First-principles data

Li on Be's site in CdBeS2 in Pna21 was studied in r2SCAN with HSE06 band edges, where its emission width at 300 K (electron capture at charge 0) equals 0.46 eV.
Within r2SCAN with HSE06 band edges, Ca vacancy in Ca2GeO4 in Pnma (site 4a at 0 0 0) (remark: further charges may be stable) is found to have an emission width at 300 K (electron capture at charge -1) of 0.68 eV.
Within DD-RSH-CAM, Mg on Al's site in θ-Al2O3 in C2/m (site 4i at 0.34 0 0.18) (remark: further charges may be stable) is found to have an emission width at 300 K (electron capture at charge 0) of 0.88 eV.
Within r2SCAN+rVV10 with HSE06 band edges, P on Cd's site in chalcopyrite CdSnP2 in I-42d is found to have an emission width at 300 K (electron capture at charge +2) of 0.29 eV.
Ni on Ca's site in orthorhombic Ca2Si in Pnma (site 4c at 0.15 0.25 0.58) was studied in r2SCAN with HSE06 band edges, where its emission width at 300 K (electron capture at charge 0) equals 0.22 eV.
Arsenic on the sulfur site in Ca2P2S6 in P2_1/c (Wyckoff position 4e at (0.27, 0.69, 0.95)) was studied in r2SCAN with HSE06 band edges, where its emission width at 300 K (electron capture at charge 0) equals 0.44 eV.
A lithium interstitial in β-Li3TaO4 was studied in r2SCAN with HSE06 band edges, where its emission width at 300 K (hole capture at charge 0) equals 0.77 eV.
F on O's site in K3(SeO4)F in I4/mcm was studied in r2SCAN with HSE06 band edges, where its emission width at 300 K (hole capture at charge -1) equals 0.70 eV.
Within r2SCAN with HSE06 band edges, barium on the rubidium site in Rb2Na3ReO6 in C2/m (remark: further charges may be stable) is found to have an emission width at 300 K (hole capture at charge 0) of 0.62 eV.
Vanadium on the aluminum site in WZ AlAs was studied in r2SCAN with HSE06 band edges, where its emission width at 300 K (hole capture at charge -1) equals 0.23 eV.
Within HSE06, ruthenium in an interstitial position in 4H-SiC is found to have an emission width at 300 K (hole capture at charge +1) of 0.43 eV.
Magnesium on the aluminum site in ordered Ga0.25Al0.75N in P-43m was studied in r2SCAN with HSE06 band edges (remark: further charges may be stable), where its emission width at 300 K (electron capture at charge 0) equals 0.51 eV.
Within r2SCAN with HSE06 band edges, silicon on the gallium site in Sr2ScGaS5 in Cmc2_1 is found to have an emission width at 300 K (hole capture at charge 0) of 0.36 eV.
Within r2SCAN with HSE06 band edges, Mg on Cu's site in AgCu2PS4 in Pmn21 (remark: further charges may be stable) is found to have an emission width at 300 K (hole capture at charge -1) of 0.41 eV.
Iodine on the selenium site in Ge4Se9 in Pca2_1 (Wyckoff site 4a, x = 0.15, y = 0.3, z = 0.09) was studied in r2SCAN+rVV10 with HSE06 band edges, where its emission width at 300 K (hole capture at charge 0) equals 0.42 eV.
Within r2SCAN with HSE06 band edges, La on Ca's site in CaGeO3 wollastonite in P-1 (site 2i at 0.26 0.43 0.71) is found to have an emission width at 300 K (hole capture at charge 0) of 0.92 eV.